| Formula | Symmetry | System | Theory | Remark | Result |
|---|---|---|---|---|---|
| TlGdS₂ | P6₃/mmc, hexagonal | - | r²SCAN+rVV10 | - | me* in the ab plane 0.58 m₀; electron m* (∥ c) 0.73 m₀ |
| SrPtAl₂ | Cmcm, orthorhombic | - | DFT-r2SCAN | metallic, and in good metals electrons carry most of the heat | Pugh ratio (K/G) 1.66; longitudinal acoustic velocity 4.32 km s⁻¹; transverse elastic wave velocity vt 2.50 km s⁻¹; Debye velocity 2.77 km s⁻¹; TD 293 K; amorphous limit of the lattice thermal conductivity 0.65 W/(m·K) |
| C₁₇H₁₄O | P1̄, triclinic | - | r²SCAN+rVV10 | - | me* at 3° from a 4.7 m₀; effective mass of electrons (17° from the normal to the a–c plane) 30 m₀; electron effective mass at 16° from c* 43 m₀ |
| Rb₃La₂YSe₆ | C2/m, monoclinic | - | r²SCAN+rVV10 shifted to the HSE06 gap | - | refractive index n (λ → ∞) 2.23; ε_inf 4.98; refractive index n (λ = 589 nm) 2.37; double refraction at long wavelengths 0.111; Δn at 589 nm 0.149; V-number 11 |
| MgMn₂AuN | P4/mmm, tetragonal | - | DFT-r2SCAN | - | density of electronic states at εF 0.35 per eV per atom |
| AgAu₂Zn | Cmmm, orthorhombic | - | DFT-r2SCAN | - | partial DOS of Ag 4d states at EF per eV and Ag atom 0.038; partial DOS of Au 5d states at EF per eV and Au atom 0.079; partial DOS of Zn 3d states at EF per eV and Zn atom 0.005 |
| La₄Sb₂N | I4/mmm, tetragonal | 121Sb Mössbauer resonance | r²SCAN+rVV10 | - | Sb isomer shift δ (vs. InSb) 1.47 mm/s; electric quadrupole interaction parameter eQV_zz for antimony 2.35 mm/s; EFG Vzz (Sb) -5.36 ×10²¹ V/m²; electric field gradient asymmetry η at the antimony nucleus 0.00 |
| SrCa₅Au₆ | Cmmm, orthorhombic | - | DFT-r2SCAN | - | R(450 nm) 44 %; R(550 nm) 35 %; R(633 nm) 60 %; R(650 nm) 64 % |
| Ca2Ni5Si4 | Fmmm | - | DFT-r2SCAN | - | partial DOS of Ca 3d states at EF per eV and Ca atom 0.42; partial DOS of Ni 3d states at EF per eV and Ni atom 0.64; partial DOS of Si 3p states at EF per eV and Si atom 0.47 |
| Ni₇Pt₅ | P1, triclinic | - | DFT-r2SCAN | - | V/N 12.9 Å³/atom |
| Ca₃PdGa₃Si₂ | P6̄2m, hexagonal | - | DFT-r2SCAN | - | EFG Vzz (Si) -6.10 ×10²¹ V/m²; electric field gradient asymmetry η at the silicon nucleus 0.00 |
| TiFe₄Sn | F4̄3m, cubic | - | DFT-r2SCAN | - | average net Bader charge per Ti atom 1.27 e; average net Bader charge per Fe atom -0.29 e; average net Bader charge per Sn atom -0.11 e |
| Ta₅Mo | C2/m, monoclinic | - | DFT-r2SCAN | - | R(450 nm) 49 %; R(550 nm) 46 %; R(633 nm) 49 %; R(650 nm) 51 % |
| La₃Ir₂Si₃ | Cmcm, orthorhombic | - | DFT-r2SCAN | - | density of electronic states at εF 0.66 per eV per atom |
| Ca2IrPt3Si4 | P-4m2 | - | DFT-r2SCAN | - | ΔHf -1.02 eV/atom |
| Sc₂InSi | Amm2, orthorhombic | - | DFT-r2SCAN | - | small-sphere absorption in water over the 400–700 nm range 16 μm²/μm³; small-sphere absorption in water over the 700–1350 nm range 7.9 μm²/μm³ |
| RuPdCuGe | F4̄3m, cubic | - | DFT-r2SCAN | - | Ru 4d orbital occupancy per atom 7.6; DOS-weighted average of E − EF over occupied Ru 4d states -2.26 eV; Pd 4d orbital occupancy per atom 9.3; DOS-weighted average of E − EF over occupied Pd 4d states -3.82 eV; Cu 3d orbital occupancy per atom 9.7; DOS-weighted average of E − EF over occupied Cu 3d states -2.72 eV |
| MnF6 | P-1 | - | DFT-HSE06 | - | largest sphere-integrated Mn moment magnitude 1.76 Bohr magnetons; largest sphere-integrated F moment magnitude 0.47 Bohr magnetons |
| Na3Ag2Cl6 | R-3m | - | DFT-HSE06 | - | largest sphere-integrated Cl moment magnitude 0.23 Bohr magnetons; largest sphere-integrated Ag moment magnitude 0.20 Bohr magnetons |
| YScMgIn | F4̄3m, cubic | - | DFT-r2SCAN | - | shortest Sc–Mg distance 3.17 Å; shortest Y–In distance 3.17 Å; shortest Y–Mg distance 3.17 Å |
| CuPuBr₅ | C2/c, monoclinic | - | r²SCAN+rVV10 | - | E above hull 89 meV per atom; cohesive energy per atom 3.38 eV/atom; crystal density 5.08 g/cm3; E_form (SOC) -1.201 eV/atom |
| Ba₂Zn | I4/mmm, tetragonal | - | r²SCAN+rVV10 | - | small-sphere absorption in water over the 400–700 nm range 37 μm²/μm³; small-sphere absorption in water over the 700–1350 nm range 7.6 μm²/μm³ |
| Mn₄ZnAlC₂ | P6̄m2, hexagonal | - | DFT-r2SCAN | - | C11 279 GPa; C12 57.7 GPa; C13 90.5 GPa; C33 283 GPa; C44 99.4 GPa |
| Ce₂ZrSe₅ | Pnma, orthorhombic | - | DFT-r2SCAN | - | E above hull 0.0 meV per atom; cohesive energy per atom 5.29 eV/atom; crystal density 6.40 g/cm3 |